Crystal & System & Method & Remark & (+1/0) charge transition level above the a-Al2O3 VBM [eV] \\
\hline
an O vacancy near the interface of amorphous Al2O3 on amorphous SiO2 & 0.5 Å into the amorphous Al2O3 from interface 2 & HSE06 & one site in one model; a metastable level; includes a wider rearrangement of the stack; this method missed its lab check & 2.91 \\